Calculated properties

| crystal | symmetry | case | theory | electron band mass [m_e] |
|---|---|---|---|---|
| zinc-blende aluminum phosphide | F-43m | -0.5% biaxial strain in the (001) plane | PBE | 0.33 |